rev-vdW-DF2 run on AlF₂/Mo(110) finished: shortest Al-Mo distance (adsorbate Al, surface Mo) = 2.62 Å, shortest F-Mo distance (adsorbate F, surface Mo) = 2.25 Å, longest Al–F bond in the adsorbed species = 1.76 Å
rev-vdW-DF2 run on AlCl3 adsorbed on bare β-Mo2N(001), coverage 0.69 per nm², intact (remark: the surface is metastable, as it has a lower form) finished: shortest adsorbate–surface Al–Mo distance = 2.68 Å